Computed values

LiHg2Cd8RuS12 [P1] was studied in r2SCAN+rVV10, where its bulk modulus K equals 57 GPa.